1. CuMgZn10S11Cl [Pmc21]: r2SCAN+rVV10 net moment 0.00 μB per atom
2. LiNbSeS [P63mc], start: r²SCAN: G0W0 from r2SCAN least direct gap by G0W0 from r2SCAN 1.86 eV, excess of the least direct gap over the band gap by G0W0 from r2SCAN 0.71 eV
3. hexagonal AlBe₄CuO₆ [P6₃/mmc]: r2SCAN+U density 3.94 g/cm³, energy above competing phases 6 meV/atom
4. D03 Ta₃W, (1 1 0) surface: RPBE adsorption energy of O by RPBE -2.22 eV
5. orthorhombic AlAs₉In₈ [Cmc2₁]: r2SCAN+rVV10 calculated band gap 0.41 eV
6. triclinic Al₄Cu₅LiMg₃Se₁₆Zn₄ [P1]: r2SCAN volume 22.5 Å³ per atom
7. triclinic BiK₈O₃₂Sr₈V₇ [P1]: HSE06 calculated least direct gap 3.80 eV
8. tetragonal Ba₁₂O₂₀Ti [P4/nmm]: r2SCAN bulk modulus 82 GPa
9. tetragonal N₂₃Ti₂₁ [P4/mmm]: r2SCAN shear modulus 158 GPa, Young's modulus 397 GPa
10. orthorhombic O₃Sr₂Zn [Pnma]: r2SCAN net moment 0.00 μB per atom
11. Ca3PI3 [I4132]: an estimate of Ce³⁺'s light (r2SCAN+U ΔSCF and a learned potential's force constants) estimated Stokes shift of Ce³⁺ 0.17 eV, estimated width of each of Ce³⁺'s two emission bands at 300 K 160 meV
12. monoclinic O₁₃Si₄V₂ [C2]: r2SCAN+U calculated least direct gap 3.93 eV
13. monoclinic MoNbO₄ [P2/c], (1 1 -1) surface: r2SCAN ionization potential 4.68 eV
14. K12BiNb3O16 [R3m], (12-32) surface: r2SCAN (remark: may be polar) surface energy 0.45 J/m²
15. tetragonal AgPd₂ [I4/mmm], neutral Pd vacancy defect: r2SCAN with the RPA's correction energy of a vacancy of Pd with the RPA's correction 1.58 eV
16. trigonal lithium zirconium nitride [P-3m1]: r2SCAN volume 10.1 Å³ per atom